{"formula": "theta-Al2O3", "case": "N_O, on O bonded to 3 Al at 1.79 Å on average, magnetization 0 μB per cell at charge +1 and 1 μB per cell at charge 0", "xc": "DD-r2SCAN", "remark": "a lower electronic state was found; such values missed their lab check", "photon energy of vertical emission on electron capture at charge +1, if radiative [eV]": 1.55, "E_opt (vertical), hole photoionization to the valence band from charge +1 [eV]": 7.10}
{"formula": "monoclinic HfO2", "sg": "#14", "case": "H_i–Sn_Hf pair, total magnetic moment 0 μB for q = +1 and 1 μB for q = 0", "xc": "DD-r2SCAN", "remark": "one charge is never the lowest (negative U); such values missed their lab check", "photon energy of vertical emission on electron capture at charge +1, if radiative [eV]": 0.36, "vertical absorption energy for exciting an electron from the defect at charge 0 to the conduction band [eV]": 3.02}